Calculated properties

When a Nb_Si center in zinc-blende Ge0.5Si0.5 (ordered configuration, -1 charge state, 2 unpaired spins, carrier scattering excluded, defect density 1e20 cm⁻³) is calculated with r2SCAN + T-matrix and Boltzmann transport (remark: this method missed its lab check on dopants that give free carriers; leaves out scattering by the defect's spin or reorientation; the real, disordered material conducts heat much less well), the average phonon-defect scattering rate at 0.5 THz due to the mass difference only is 0.0079 ns⁻¹, the average phonon-defect scattering rate at 1 THz due to the mass difference only is 0.15 ns⁻¹, the average phonon-defect scattering rate at 1.5 THz due to the mass difference only is 1.0 ns⁻¹, the average phonon-defect scattering rate at 2 THz due to the mass difference only is 6.4 ns⁻¹, the average phonon-defect scattering rate at 3 THz due to the mass difference only is 39 ns⁻¹ and the average phonon-defect scattering rate at 4 THz due to the mass difference only is 18 ns⁻¹.

When the gas-phase reaction CH3CHCCCH2 → CH2CCCH + CH3 is calculated with rev-vdW-DF2//PBE0-D3(BJ) (remark: not checked against measurements), the reaction enthalpy ΔrH at T = 298 K is 348.4 kJ/mol.

When dissociative electron ionisation of an isolated CrO2Cl(NH2) molecule into CrO2(NH2)⁺, atomic chlorine and 2 outgoing electrons is calculated with ωB97M-V//ωB97X-D3(BJ) (remark: not checked against measurements), the reaction threshold energy from thermochemistry at 0 K is 12.63 eV.

We ran r2SCAN with semicore states on an O atom (bonded to 2 Ga and 1 Zn at 1.81 to 1.91 Å) in a-InGaZnO4 model prepared by cooling at 270 K/ps (pristine, quenched model 3) (remark: such values missed their lab check; a learned potential made the glass) and found that its C_Q (e²qQ/h) of ¹⁷O is 4.80 MHz.

When the reaction Si-O + H2 → Si-H + H-O of one molecule with one Si-O bond in Si2N2O (amorphous) (for one representative 1.64 Å Si–O bond, attacked Si coordinated by 1 O and 3 N, leaving O by 2 Si, Si–O–Si angle 157°) is calculated with PBE0-D3(BJ) on r2SCAN+rVV10 geometries (remark: barely checked against measurements; a learned potential made the glass; probably about 0.2 eV too low, to judge by coupled cluster on molecules), the energy of the transition state with respect to the separated reactants (free molecule and glass) is 2.70 eV and the E_act with respect to the molecule's most favorable state next to the bond is 2.69 eV.

We ran harmonic transition-state theory on r2SCAN+rVV10//rev-vdW-DF2 on the reaction Rh(Cp)* → Rh(cyclo[CCHCHCHCH])* + H* on Si-terminated MnP-type RhSi(011) (axes b < a < c) (remark: the same calculation in rev-vdW-DF2 missed its lab check on barriers; the barrier may be too low, as DFT didn't follow the whole path) and found that its log10 k_fwd (s⁻¹) at 200 °C is -5.6, its log10 k_fwd (s⁻¹) at 300 °C is -2.5, its log10 k_fwd (s⁻¹) at 400 °C is -0.3 and its base-10 logarithm of the per-site reverse rate constant in s⁻¹ at 300 °C and unit coverages is 1.0.

We ran transition-state theory on rev-vdW-DF2//r2SCAN+rVV10 (no better than guessing on published processes) on the initial uptake of MoCl5 after the inhibitor pyridine (100 Pa; a layer with a one-molecule gap in each cell wherever it stays) on bare Mo(110) versus hydroxylated monoclinic ZrO2(-111), with 4.5 bridging OH per nm² (precursor at 10 Pa) (remark: this method missed its lab check on sticking probabilities; first steps on ideal surfaces, not a film's selectivity; this approach missed its lab check on selectivity; uptake on Mo(110) may be too high; uptake on ZrO2 may be too high) and found that its log10 of the Mo(110)/ZrO2 uptake rate ratio at 250 °C is 0.0 and its log10 of the Mo(110)/ZrO2 uptake rate ratio at 400 °C is -0.2.

We ran rev-vdW-DF2 on 2-atom Nb cluster on H-passivated Si(111) with one H per surface Si atom (lowest-energy configuration found, surface reaction allowed) (remark: the same calculation in r2SCAN+rVV10 missed its lab check; it reacts with the surface, and a lower structure may well be missing; the program warned about an electronic state) and found that its Eb = (E_slab + n E_atom − E_cluster/slab)/n is 4.86 eV.